Simulation summary

- BaSrTbTaO₆ [F-43m]: SevenNet-l3i5 (machine-learned potential) ΔEf -3.1 eV atom⁻¹
- LuMnCo [Imma]: GGA-PBEsol (remark: not the ground state) V/N 14 Å3/atom